Crystal; Case; Theory; Remark; Result
gas-phase reaction ScCp2(SH) → ScCp2 + SH; -; ωB97M(2)//PBE0-D3(BJ); not checked against measurements; bond dissociation enthalpy at 298 K 387.8 kJ/mol
gas-phase reaction CuCp(C2H4) → CuCp + C2H4; -; ωB97M-V//PBE0-D3(BJ); "this method missed its lab check; unsure, as CCSD(T) disagrees"; "bond dissociation enthalpy at 298 K 159.8 kJ/mol; Gibbs energy of reaction at 298 K and 1 bar 120 kJ/mol; Gibbs energy of reaction at 500 K and 1 bar 91 kJ/mol; Gibbs energy of reaction at 700 K and 1 bar 63 kJ/mol"
gas-phase reaction BHCl2 → BHCl + Cl; -; CCSD(T)//PBE0-D3(BJ); not checked against measurements; bond dissociation enthalpy at 298 K 502.8 kJ/mol
the gas-phase reaction PCl2(NEt2) → PCl2 + NEt2; -; CCSD(T)//PBE0-D3(BJ); not checked against measurements; bond dissociation enthalpy at 298 K 303.4 kJ/mol
gas-phase reaction AuMe3(C2Me2) → AuMe3 + butyne; C2Me2: 2-butyne, butyne: 2-butyne; PBE0-D3(BJ); this method missed its lab check; "bond dissociation enthalpy at 298 K 86.4 kJ/mol; reaction entropy at 298 K and 1 bar 170 J/(mol K)"
gas-phase reaction TiCl3(dmp) → TiCl3 + dmp; dmp: 3-dimethylaminopropyl; CCSD(T)//PBE0-D3(BJ); not checked against measurements; bond dissociation enthalpy at 298 K 294.0 kJ/mol
gas-phase reaction Si(CH2SiMe3)(OMe)3 → Si(OMe)3 + CH2SiMe3; -; r²SCAN-D4//PBE0-D3(BJ); -; bond dissociation enthalpy at 298 K 378.8 kJ/mol
gas-phase reaction SiCl2(OiPr)2 → SiCl2(OiPr) + OiPr; -; PBE0-D3(BJ); not checked against measurements; "bond dissociation enthalpy at 298 K 478.8 kJ/mol; reaction entropy at 298 K and 1 bar 211 J/(mol K)"